Computed values

bilayer of H-MoSTe (S-Mo-Te from the bottom) sliding from AbA BcB to AbA CaC stacking, bottom-up stacking notation, uppercase anions by r2SCAN+rVV10 (remark: not checked against measurements) => magnitude of the electrostatic potential step across a lone H-MoSTe layer on this lattice 1.521 V